Computed values

ωB97M-V//r2SCAN+rVV10 predicts that AlMe2(OiPr) adsorbed on hydroxylated monoclinic HfO2(-111), with 2.3 terminal OH, 2.3 bridging OH and 2.3 H2O per nm² (associative (non-dissociative) adsorption at 0.76 nm⁻²) (remark: not checked against measurements; counts from the monomer, though the vapour can be largely dimers) has an electronic adsorption energy ΔE_ads, exothermic negative of -2.39 eV.
rev-vdW-DF2 predicts that N2H4 on the (10-15) surface of ruthenium (remark: this method missed its lab check) has an adsorbate binding energy (negative = attractive) of -2.04 eV and a formation energy (reference species: NH3(g), H2(g)) of -0.15 eV.
ωB97M-V//r2SCAN+rVV10 predicts that hydroxylated α-Al2O3(0001) (15.3 bridging OH per nm²) with adsorbed ZrI4 (associative (non-dissociative) adsorption at 0.73 nm⁻²) (remark: not checked against measurements) has an electronic adsorption energy ΔE_ads, exothermic negative of -3.16 eV.
ωB97M-V//r2SCAN+rVV10 gives BCl3/a-Si3N4 (4.3 NH2 nm⁻², 4.3 NH nm⁻²) (associative (non-dissociative) adsorption at 0.86 nm⁻²) (remark: not checked against measurements; one small patch, and a learned potential made the glass; the surface is metastable, as it has a lower form) an electronic adsorption energy ΔE_ads, exothermic negative of -1.88 eV.
rev-vdW-DF2//r2SCAN+rVV10 gives SiMe3(OEt) adsorbed on bare monoclinic WO3(001) (associative (non-dissociative) adsorption at 0.92 nm⁻²) (remark: not checked against measurements; at best metastable, as a reacted form is lower in r2SCAN+rVV10) an electronic adsorption energy ΔE_ads, exothermic negative of -0.63 eV.
rev-vdW-DF2//r2SCAN+rVV10 gives Zr(NMe2)4 adsorbed on α-cristobalite SiO2(101) with 2.4 OSiMe3 and 2.4 OH per nm² (associative (non-dissociative) adsorption at 0.61 nm⁻²) (remark: not checked against measurements; one of several forms of this termination) an electronic adsorption energy ΔE_ads, exothermic negative of -0.72 eV.
HSE06-D3//r2SCAN+rVV10 gives 1,2,4-triazole adsorbed on Si(100)-(2×1), with one OH and one H on each dimer, and every OH on the same side of the row (coverage 0.85 per nm², intact) (remark: not checked against measurements) an electronic adsorption energy ΔE_ads, exothermic negative of -0.88 eV.
r2SCAN+rVV10 gives adsorbed C2H6 on bare Mo(110) (associative (non-dissociative) adsorption at 0.89 nm⁻²) (remark: this method missed its lab check) an electronic adsorption energy ΔE_ads, exothermic negative of -0.33 eV.